Calculations on SrMgPdSi2 (I-4m2, tetragonal) with hybrid DFT (HSE06) yield an electronic DOS in a window of about ±0.2 eV centered on the Fermi energy of 0.255 states/eV per atom.
Calculations on SnCd3Se2Te2 (R3m) (on the lattice of SnGe3Se2Te2) with r²SCAN+rVV10 yield an electronic DOS in a window of about ±0.2 eV centered on the Fermi energy of 0.149 states/eV per atom.
Calculations on Y3RuZn2 (P4/mmm, tetragonal) with WC yield an electronic DOS in a window of about ±0.2 eV centered on the Fermi energy of 0.831 states/eV per atom.
With r²SCAN+SOC, we obtain for W4Mo (C2/m, monoclinic) an electronic DOS in a window of about ±0.2 eV centered on the Fermi energy of 0.394 states/eV per atom.
With DFT (LDA), we obtain for La2NiSn (R3m) an electronic DOS in a window of about ±0.2 eV centered on the Fermi energy of 0.457 states/eV per atom and an average band velocity magnitude at EF of 3.637 10⁵ m/s.
Calculations on As4Te3 (R-3m, rhombohedral) (under an applied pressure of 1.5 GPa) with rVV10 yield an electronic DOS in a window of about ±0.2 eV centered on the Fermi energy of 0.079 states/eV per atom.
With WC, we obtain for Nb2CSb MAX phase an electronic DOS in a window of about ±0.2 eV centered on the Fermi energy of 0.563 states/eV per atom.
Calculations on Pt2AuLi3 (P4/mmm, tetragonal) (under an applied pressure of 3 GPa) with r²SCAN+SOC yield an electronic DOS in a window of about ±0.2 eV centered on the Fermi energy of 0.324 states/eV per atom.